{"formula": "rhombohedral Ba3Pt2O9", "sg": "R-3c", "xc": "r²SCAN", "bulk modulus [GPa]": 85}
{"formula": "cubic Cs2SiBr6", "sg": "Fm-3m", "xc": "r2SCAN+rVV10", "energy above hull [meV/atom]": 14, "cohesive energy [eV/atom]": 3.09, "density [g/cm³]": 4.36}
{"formula": "triclinic K2Mo2O3(O2)4·4H2O", "sg": "P-1", "xc": "r²SCAN", "electron density of states mass [m_e]": 17, "effective density of conduction states at 300 K [per cm³]": 1.8e+21, "distance to the next conduction band [eV]": 0.00, "hole density of states mass [m_e]": 22, "effective density of valence states at 300 K [per cm³]": 2.6e+21, "distance to the next valence band [eV]": 0.01}
{"formula": "tetragonal Hf5Ga2Bi", "sg": "I4/mcm", "xc": "r²SCAN", "mean interband ε2 from 800 to 2500 nm": 29}
{"formula": "trigonal HgGaPaCl6", "sg": "P-31c", "xc": "r2SCAN+rVV10", "volume [Å³/atom]": 34.2}
{"formula": "monoclinic Ba3Pt2Bi4", "sg": "C2/m", "xc": "r2SCAN+rVV10", "volume [Å³/atom]": 33.3}
{"formula": "orthorhombic Pd8PtBi2", "sg": "Immm", "xc": "r²SCAN", "formation energy [eV/atom]": -0.17}
{"formula": "orthorhombic Ni6Cu5Si", "sg": "Cmmm", "xc": "r²SCAN", "interband ε2 (3 eV)": 9.5, "interband ε2 (5 eV)": 5.8}
{"formula": "orthorhombic Y5Al2Bi2", "sg": "Cmce", "xc": "r2SCAN+rVV10", "electrons per atom (filled shells, Y 4d)": 2.0, "band centre from the Fermi level (filled shells, Y 4d) [eV]": -1.92, "electrons per atom (filled shells, Al 3p)": 2.6, "band centre from the Fermi level (filled shells, Al 3p) [eV]": -1.64, "electrons per atom (filled shells, Bi 6s)": 1.6, "band centre from the Fermi level (filled shells, Bi 6s) [eV]": -11.19}
{"formula": "monoclinic Cs2LaPuS4", "sg": "P2/m", "xc": "HSE06", "calculated least direct gap [eV]": 2.12}
{"formula": "monoclinic Ca2CrF6", "sg": "P21/c", "xc": "r2SCAN+U", "elastic constant (C11) [GPa]": 91.1, "elastic constant (C12) [GPa]": 33.1, "elastic constant (C13) [GPa]": 25.8, "elastic constant (C22) [GPa]": 40.9, "elastic constant (C23) [GPa]": 33.9, "elastic constant (C33) [GPa]": 49.8}
{"formula": "cubic Zr4Co7Ge6", "sg": "Im-3m", "xc": "r²SCAN", "interband ε2 (3 eV)": 17, "interband ε2 (5 eV)": 12}
{"formula": "rhombohedral MgRh2Zn2Ga2", "sg": "R-3m", "xc": "r²SCAN", "mean Bader basin volume (Mg) [Å³]": 5.2, "mean Bader basin volume (Rh) [Å³]": 20.5, "mean Bader basin volume (Zn) [Å³]": 14.1, "mean Bader basin volume (Ga) [Å³]": 15.1}
{"formula": "tetragonal Ti2Ni9Ge", "sg": "P4/mmm", "xc": "r²SCAN", "interband ε2 (0.5 eV)": 21, "interband ε2 (0.75 eV)": 43, "interband ε2 (1 eV)": 53, "interband ε2 (1.25 eV)": 55, "interband ε2 (1.5 eV)": 59, "interband ε2 (2 eV)": 32}
{"formula": "triclinic Ba2Cu(AsO4)2", "sg": "P-1", "xc": "r²SCAN", "bulk over shear modulus": 2.42, "longitudinal sound speed [km/s]": 4.18, "transverse sound speed [km/s]": 2.16, "mean sound speed [km/s]": 2.42, "Debye temperature [K]": 290, "minimum lattice thermal conductivity [W/(m K)]": 0.77}
{"formula": "triclinic Ca2NbVO6", "sg": "P-1", "xc": "HSE06", "sizes of the largest moments within atomic spheres (V) [μB]": 1.48}
{"formula": "Mg2WPt9", "sg": "P4/mmm", "xc": "r²SCAN", "mean interband ε2 from 800 to 2500 nm": 48}
{"formula": "hexagonal diindium selenide", "sg": "P63/mmc", "xc": "r2SCAN+rVV10", "nearest neighbours (In–Se) [Å]": 2.96}
{"formula": "orthorhombic Y2Co2Cu", "sg": "Immm", "xc": "r²SCAN", "largest spin moment within a sphere [μB]": 1.46}
{"formula": "MgGaAl4", "sg": "Cmmm", "xc": "r²SCAN", "width of hyperbolic range [eV]": 0.00, "mean interband ε2 from 800 to 2500 nm": 74}
{"formula": "monoclinic SrNiF4", "sg": "P21/c", "xc": "HSE06", "sizes of the largest moments within atomic spheres (Ni) [μB]": 1.75}
{"formula": "monoclinic C4H14Cl4N2Pd", "sg": "P21/c", "xc": "r2SCAN+rVV10", "electron mass (at 6° from c) [m_e]": 1.4, "electron mass (along b) [m_e]": 1.4, "electron mass (at 6° from the normal to the bc plane) [m_e]": 4.4}
{"formula": "orthorhombic SrAuGa", "sg": "Imm2", "xc": "r²SCAN", "mean Bader charge (Sr) [e]": 1.39, "mean Bader charge (Au) [e]": -1.19, "mean Bader charge (Ga) [e]": -0.20}
{"formula": "trigonal FeRhI6", "sg": "P-31m", "xc": "r2SCAN+U+rVV10", "energy above hull [meV/atom]": 70, "density [g/cm³]": 5.50, "formation energy with spin-orbit coupling [eV/atom]": -0.260}